Computed values

| crystal | symmetry | method | result | measured |
|---|---|---|---|---|
| AgBiS2 | Fd-3m | r2SCAN+D4 | mean electron effective mass 0.28 m_e | - |
| KNa2B3O6 | P21/c | r2SCAN | static dielectric constant 6.6 | - |
| LaSeF | P63/mmc | r2SCAN+rVV10 | change of the mean refractive index with pressure 3.98 10⁻³ per GPa; largest stress-optic coefficient 6.95 per TPa; largest acousto-optic figure of merit for longitudinal sound 1.75 10⁻¹⁵ s³/kg; largest Brillouin figure n⁷p²/ρv 85.0 10⁻⁹ m² s/kg | - |
| CI4 | I-42m | r2SCAN+D4 | density 4.55 g/cm³; energy above competing phases 549 meV/atom | CI4 (cubic): density = 4.34 g/cm³ (293 K) |
| K2GeH6 | Fm-3m | r2SCAN+rVV10 | formation energy -0.10 eV/atom | - |
| Cs2AuCl4 | Cmmm | HSE06 | theoretical band gap 0.94 eV | - |
| SrAl2 | Imma | r2SCAN | net magnetic moment 0.00 μB/atom | - |
| Zn2(Se2O4)(SeO3) | P1 | r2SCAN+rVV10 | density 4.32 g/cm³; energy above competing phases 72 meV/atom | - |
| KZnP | P63/mmc | PBEsol | mean width of the phonons, as a share of their frequency, at 300 K by the Boltzmann equation in PBEsol 1.1 %; lattice thermal conductivity in its worst direction at 300 K by the Boltzmann equation in PBEsol 2.24 W/(m K); ratio of the best direction's lattice thermal conductivity to the worst's at 300 K by the Boltzmann equation in PBEsol 3.13; lattice thermal conductivity in its best direction at 300 K by the Boltzmann equation in PBEsol 7.01 W/(m K); free path beyond which half of the heat is carried at 300 K by the Boltzmann equation in PBEsol 18.3 nm; mean lattice thermal conductivity with one isotope of each element at 300 K by the Boltzmann equation in PBEsol 5.63 W/(m K) | - |
| Ni2Zn3Ge | Fd-3m | r2SCAN | density 8.24 g/cm³; energy above competing phases 13 meV/atom; cohesive energy 3.15 eV/atom; states at Fermi level 0.32 per eV per atom | density = 7.96 g/cm³ (Ni2SiZn3 type, X-ray density, X-ray diffraction) |
| NaGaO2 | I-42d | r2SCAN | net magnetic moment 0.00 μB/atom | - |
| Li2Sn2Te3 | R-3m | r2SCAN+rVV10 | formation energy -0.62 eV/atom | - |
| KAuI2 | C2/m | r2SCAN+rVV10 | density 5.02 g/cm³; energy above competing phases 110 meV/atom; cohesive energy 2.68 eV/atom | - |
| YAuAl3 | I4mm | r2SCAN | volume 19.4 Å³/atom | - |
| Mg2ZnBN3 | P63/mmc | HSE06 | theoretical least direct gap 2.10 eV | - |
| Lu2CdS4 | Fd-3m | r2SCAN | density 5.80 g/cm³; energy above competing phases -23 meV/atom; cohesive energy 4.99 eV/atom | density = 5.85 g/cm³ (spinel) |